PET-OMat-S (machine-learned potential) predicts that the (001) surface of orthorhombic NiGe [Pnma] (11.5 Å film) has a surface energy per unit area of 1.24 J/m^2.